Calculated properties

r²SCAN+rVV10 run on NiS2 [#166] finished: monolayer EA = 5.37 eV, monolayer thickness between outermost atomic centers = 2.37 angstrom, single-layer strain on separation from the parent crystal = -0.3 %, interlayer distance in the bulk crystal = 5.31 angstrom, shortest interlayer contact distance d_min = 3.52 angstrom
r2SCAN run on YScO3 [Pnma], (100) surface, ending in 2 O over YO finished: occupied surface-state energy relative to the VBM = 0.28 eV, E_CBM − ESS (lowest unoccupied surface state) = 0.84 eV, direction-averaged surface stress (tensile positive) = 0.7 N/m
r2SCAN run on Ta5Ni4P4 [I4/m], (100) surface, ending in P over Ta finished: surface energy = 2.5 J/m^2
r2SCAN run on Sr5CaO6 [C2/m], neutral Ca vacancy, Ca-rich finished: defect formation energy (no ionic relaxation) = 9.96 eV, net magnetic moment change Δμ = 2 μB
r²SCAN+rVV10 run on Cs3Bi2Br9 perovskite, (10-10) surface, terminated by half a plane of CsBr, with 2 Br beneath, from the bulk band edges finished: electron affinity (EA) = 3.4 eV
r2SCAN run on C15 ScIr2 [Fd-3m], (100) surface, ending in half a plane of Ir over Sc finished: direction-averaged surface stress (tensile positive) = 2.3 N/m
r²SCAN+rVV10 run on TaS2 [#194] finished: net magnetic moment of the monolayer = 0.70 μB per formula unit, monolayer thickness between outermost atomic centers = 3.11 angstrom, single-layer strain on separation from the parent crystal = 0.0 %, interlayer distance in the bulk crystal = 6.68 angstrom, shortest interlayer contact distance d_min = 3.56 angstrom
r²SCAN with HSE06 band edges run on Hf2(CN2)N2 [P-3m1], Zr on Hf's site (remark: further charges may be stable) finished: transition level ε(+2/0) measured from the VBM = 0.03 eV, transition level ε(+2/0) measured down from the CBM = 3.52 eV